First-principles data

PBE predicts that Al(001) surface (space group #225) (10.1 Å thick film) has an electronic DOS in a window of about ±0.2 eV centered on the Fermi energy of 0.482 states/eV per atom.
PBE predicts that a (110) film of HfCoSi (about 8 Å thick (on the ordered crystal's own axes), with Pt for the outermost Co) has an electronic DOS in a window of about ±0.2 eV centered on the Fermi energy of 0.760 states/eV per atom.
LDA gives NbSe2 (space group #194) an electronic DOS in a window of about ±0.2 eV centered on the Fermi energy of 0.857 states/eV per atom.
PBE gives the (100) surface of IrO2 (space group P42/mnm) (6.7 Å film) an electronic DOS in a window of about ±0.2 eV centered on the Fermi energy of 0.779 states/eV per atom.
PBE gives TaW(100) surface (space group #65) (4.9 Å thick film) an electronic DOS in a window of about ±0.2 eV centered on the Fermi energy of 1.338 states/eV per atom.
LDA (VWN) predicts that Pt2GeSi(100) surface (space group #51) (9.8 Å thick film) has an electronic DOS in a window of about ±0.2 eV centered on the Fermi energy of 0.194 states/eV per atom.
LDA predicts that Pt2Mo-type VNi2(100) surface (5.1 Å thick film) has an electronic DOS in a window of about ±0.2 eV centered on the Fermi energy of 1.600 states/eV per atom.
r2SCAN gives the (100) surface of NiPdGe2 (space group Pmn21) (3.5 Å film) an electronic DOS in a window of about ±0.2 eV centered on the Fermi energy of 0.619 states/eV per atom.
PBEsol gives RuCoNiGe6 (space group #44) an electronic DOS in a window of about ±0.2 eV centered on the Fermi energy of 0.437 states/eV per atom.
PBE+rVV10L predicts that the (11-20) surface of FeNiTe2 (space group P-3m1) (7.8 Å film) (remark: doubtful) has an electronic DOS in a window of about ±0.2 eV centered on the Fermi energy of 0.857 states/eV per atom.
PBEsol gives Heusler Co2MnGa(110) surface (6.0 Å thick film) an electronic DOS in a window of about ±0.2 eV centered on the Fermi energy of 0.973 states/eV per atom, a spin polarisation of the electronic states near the Fermi level of 2.65 % and a maximum spin magnetic moment on a single atom of 3.082 μB.
rev-vdW-DF2 gives an atomically thin sheet of arsenolamprite (As) (5 layers thick) an electronic DOS in a window of about ±0.2 eV centered on the Fermi energy of 0.057 states/eV per atom.
PBE gives LiAg2Cd(110) surface (space group #225) (6.9 Å thick film) (remark: doubtful) an electronic DOS in a window of about ±0.2 eV centered on the Fermi energy of 0.379 states/eV per atom.
PBEsol predicts that a slab model of the (001) surface of YAs (thickness: approx. 12 Å) has an electronic DOS in a window of about ±0.2 eV centered on the Fermi energy of 0.092 states/eV per atom.
PBE predicts that Li2Pt(11-20) surface (space group #191) (6.3 Å thick film) has an electronic DOS in a window of about ±0.2 eV centered on the Fermi energy of 0.274 states/eV per atom.
revPBE predicts that rocksalt ScN(001) surface (space group #225) (11.2 Å thick film) has an electronic DOS in a window of about ±0.2 eV centered on the Fermi energy of 0.015 states/eV per atom.
PBEsol gives YPd2Sb2(100) surface (space group #129) (8.9 Å thick film) an electronic DOS in a window of about ±0.2 eV centered on the Fermi energy of 0.403 states/eV per atom.
r2SCAN predicts that a slab model of the (0001) surface of Au2InGa2 (around 13 Å in thickness, indices relative to the ordered structure's axes) has an electronic DOS in a window of about ±0.2 eV centered on the Fermi energy of 0.327 states/eV per atom.
PBEsol predicts that a slab model of the (100) surface of FeCo2Ni2 (thickness: approx. 11 Å, indexing: ordered cell, substitution: Mn for outermost Co) has an electronic DOS in a window of about ±0.2 eV centered on the Fermi energy of 1.037 states/eV per atom, a spin polarisation of the electronic states near the Fermi level of -62.42 % and a maximum spin magnetic moment on a single atom of 3.460 μB.
vdW-DF-C09 predicts that CrB-type NbB(001) surface (6.3 Å thick film) has an electronic DOS in a window of about ±0.2 eV centered on the Fermi energy of 0.338 states/eV per atom.
PBEsol predicts that LaRhGe3 (space group #107) has an electronic DOS in a window of about ±0.2 eV centered on the Fermi energy of 0.330 states/eV per atom.
WC predicts that Hf2TiC3(010) surface (space group #71) (6.8 Å thick film) has an electronic DOS in a window of about ±0.2 eV centered on the Fermi energy of 0.168 states/eV per atom.
PBE gives hexagonal MoP(11-20) surface (9.6 Å thick film) an electronic DOS in a window of about ±0.2 eV centered on the Fermi energy of 0.889 states/eV per atom.
r2SCAN predicts that Mg3La (space group #225) has an electronic DOS in a window of about ±0.2 eV centered on the Fermi energy of 0.422 states/eV per atom and a Fermi-surface average of vF of 6.517 10⁵ m/s.